{"formula": "Pb2SbPO6", "sg": "Pmm2", "xc": "DFT (PBE)", "E_form [eV atom⁻¹]": -1.30}
{"formula": "InGaSe3", "sg": "P6_3/mmc", "xc": "MACE-MPA-0 (machine-learned potential)", "cell volume per atom [Å³/atom]": 25.6}
{"formula": "MnZnTiO4", "sg": "Imma", "case": "+1.5% uniaxial strain along [001]", "xc": "DFT-LDA", "net spin moment [μB per atom]": 0.70}
{"formula": "W3MoSe4Te4", "sg": "Pmm2", "case": "-2% uniaxial strain along [001]", "xc": "PBE+D3(BJ)", "maximum first-shell bond length around tungsten [angstrom]": 2.709, "mean strain normal to the load axis [%]": 0.407}